First-principles data

Calculations on a (010)-oriented surface of RhCoPt2 [C2/m] (6.7 Å film) with GGA-PBEsol yield an average nearest-neighbor distance of 2.539 Å, a slab thickness between the outermost nuclei of 5.252 Å and a smallest interatomic separation of 2.402 Å.

Calculations on the (010) surface of ZrVSe4 [Pc] (6.3 Å film) with r²SCAN yield a net magnetic moment μ of 0.2 μB/atom.